Zn(C2H5)2(ads) on C2H5-precovered Rh(111) with a C2H5 areal density of 5.0 × 10^14 cm⁻², periodic surface cell of 1.01 square nanometres / rev-vdW-DF2 (remark: an adsorbed state may be short-lived; only a state on top of the layer, and a chemisorbed one may have been missed) / Zn-C bond length within the adsorbate: 1.95 Å / longest C-C bond length within the adsorbate: 1.54 Å